When a substitutional Zr atom (ZrCo) in face-centered cubic Co is calculated with PBEsol, the local moment on the solute is -0.3 μB and the change in the total moment from the defect is -5.2 μB.